HSE06, intrinsic part, bands filled at 300 K gives BaBi2 [No. 11] a spin Hall conductivity in HSE06 of 173 ħ/e S/cm and a spin Hall conductivity in HSE06 with the spin along its own flow of 143 ħ/e S/cm.
HSE06, intrinsic part, bands filled at 300 K predicts that Cu2SnTe3 [Imm2] has a spin Hall conductivity in HSE06 of 3 ħ/e S/cm and a spin Hall conductivity in HSE06 with the spin along its own flow of 27 ħ/e S/cm.
HSE06, intrinsic part, bands filled at 300 K predicts that BiPt2Te3 [No. 164] has a spin Hall conductivity in HSE06 of 214 ħ/e S/cm and a spin Hall conductivity in HSE06 with the spin along its own flow of 61 ħ/e S/cm.
HSE06, intrinsic part, bands filled at 300 K predicts that CaLa3Ir8 [No. 160] has a spin Hall conductivity in HSE06 of -201 ħ/e S/cm and a spin Hall conductivity in HSE06 with the spin along its own flow of 136 ħ/e S/cm.
HSE06, intrinsic part, bands filled at 300 K gives Pd3S2 [No. 155] a spin Hall conductivity in HSE06 of 161 ħ/e S/cm and a spin Hall conductivity in HSE06 with the spin along its own flow of 158 ħ/e S/cm.
HSE06, intrinsic part, bands filled at 300 K predicts that Ca3Ir4Ge4 [I-43m] has a spin Hall conductivity in HSE06 of 786 ħ/e S/cm and a spin Hall conductivity in HSE06 with the spin along its own flow of 0 ħ/e S/cm.
HSE06, intrinsic part, bands filled at 300 K predicts that HfTiZnN [No. 63] has a spin Hall conductivity in HSE06 of -241 ħ/e S/cm and a spin Hall conductivity in HSE06 with the spin along its own flow of 144 ħ/e S/cm.
HSE06, intrinsic part, bands filled at 300 K gives TiP-type ZrAs a spin Hall conductivity in HSE06 of -502 ħ/e S/cm and a spin Hall conductivity in HSE06 with the spin along its own flow of 50 ħ/e S/cm.
HSE06, intrinsic part, bands filled at 300 K gives Bi2Se [P-3m1] a spin Hall conductivity in HSE06 of 252 ħ/e S/cm and a spin Hall conductivity in HSE06 with the spin along its own flow of 100 ħ/e S/cm.
HSE06, intrinsic part, bands filled at 300 K predicts that Os2TaAl [No. 225] has a spin Hall conductivity in HSE06 of 16 ħ/e S/cm and a spin Hall conductivity in HSE06 with the spin along its own flow of 0 ħ/e S/cm.
HSE06, intrinsic part, bands filled at 300 K predicts that SbTe2 [No. 164] has a spin Hall conductivity in HSE06 of 181 ħ/e S/cm and a spin Hall conductivity in HSE06 with the spin along its own flow of 63 ħ/e S/cm.
HSE06, intrinsic part, bands filled at 300 K predicts that Hf4TiC5 [No. 87] has a spin Hall conductivity in HSE06 of -360 ħ/e S/cm and a spin Hall conductivity in HSE06 with the spin along its own flow of 22 ħ/e S/cm.
HSE06, intrinsic part, bands filled at 300 K predicts that ScHfRh2 [No. 225] has a spin Hall conductivity in HSE06 of 111 ħ/e S/cm and a spin Hall conductivity in HSE06 with the spin along its own flow of 0 ħ/e S/cm.